Computed values

1. Si(111), with one OH on each top Si atom, ordered monolayer of the aminosilane C16H37NSi (O-H* + R-SiMe2(NMe2) → O-SiMe2R* + HNMe2, R = dodecyl): r2SCAN+rVV10 on rev-vdW-DF2 geometries (remark: this kind of calculation missed its lab check; at one density or more, includes a rearrangement of the surface) packing density with the lowest energy per molecule (out of 2.23, 2.61 and 3.13) 2.61 molecules/nm²
2. 4H-silicon carbide (P6$_3$mc, #186), Al$_{\mathrm{C}}$, at the k site of the C sublattice, magnetization 1 μB (charge state +2) and 2 μB (charge state +1), metastable geometry in charge state +1: DFT (r2SCAN) (remark: the same atoms are lower as another defect; a lower electronic state was found; the spin is unsure; such values missed their lab check) emission width at 0 K (electron capture at charge +2) 0.35 eV
3. gas-phase methyl/chloride exchange between (CH3C5H4)Pt(CH3)3 and TiCl$_4$, forming (CH3C5H4)Pt(CH3)2Cl and Ti(CH$_3$)Cl$_3$: transition-state theory with Eckart tunneling on ωB97M-V//ωB97X-D3(BJ) (remark: not checked against measurements) log10 of the rate constant in cm³ molecule⁻¹ s⁻¹ (100 °C, high-pressure limit) -38.1, log10 of the rate constant in cm³ molecule⁻¹ s⁻¹ (200 °C, high-pressure limit) -33.4, log10 of the rate constant in cm³ molecule⁻¹ s⁻¹ (300 °C, high-pressure limit) -30.3, log10 of the rate constant in cm³ molecule⁻¹ s⁻¹ (400 °C, high-pressure limit) -28.1
4. reaction Pt(CH3)3(Cp)* + H* → Pt(CH3)2(Cp)* + CH4* on Si-terminated PtSi(011) (axes b < a < c) precovered with 2.5 H per nm², periodic surface cell of 1.58 square nanometres: rev-vdW-DF2 Pt-C distance in the transition state (breaking bond) 2.49 Å, C-H distance in the transition state (forming bond) 1.60 Å, magnitude of the transition state's imaginary frequency (rigid slab) 901 cm-1, net Bader charge on the adsorbate in the transition state -0.58 e, zero-point correction to the forward barrier -0.08 eV
5. O-doped 4H-SiC (P6₃mc, 3.0×10²¹ cm⁻³, 6.25% of Si sites substituted), neutral impurity under periodic boundary conditions, cubic-like (k) site surrounded by 4 C, site-symmetry group m (C$_s$), cell held at the undoped r2SCAN lattice, without spin-orbit coupling: TASK on r2SCAN geometries (remark: not checked against measurements; the structure may be peculiar to so small a cell; another form is close in energy, and other methods may prefer it; the conduction band edge is ill-defined) shift on doping of the fourth-lowest level into which the conduction band edge splits 0.858 eV, spectral weight of the fourth-lowest level into which the conduction band edge splits 9 %
6. reactant complex of the gas-phase abstraction MoH2Cp2 + F → MoHCp2 + HF, spin doublet: r2SCAN-D4//ωB97X-D3(BJ) (remark: not checked against measurements) enthalpy at 298 K relative to the separated reactants -261.9 kJ/mol
7. boundary diffusion of S in fcc Au along the Σ11 (113)[1$\bar{1}$0] symmetric tilt boundary: DFT (r2SCAN) (remark: this method missed its lab check) segregation energy from its most stable site in bulk Au (negative if bound) -0.30 eV
8. InGaZnO4 (R3m) with Sb on 11.1% of the Zn sites (1.4×10²¹ cm⁻³), crystal with Ga and Zn in separate layers, periodic array of neutral dopants, at the undoped r2SCAN lattice, site symmetry m, no spin-orbit coupling: TASK on r2SCAN geometries (remark: not checked against measurements; another form is close in energy, and other methods may prefer it) dopant scattering potential for electrons (rms matrix element times cell volume, between states 0.73 Å⁻¹ apart and 1.51 eV from the band edge) 150 eV Å³